Calculated properties

Compound & Symmetry & System & Functional & Heat of formation [eV/atom] \\
\hline
Cr5B2 & Cmmm & spin-unpolarized & DFT-r2SCAN & -0.1 \\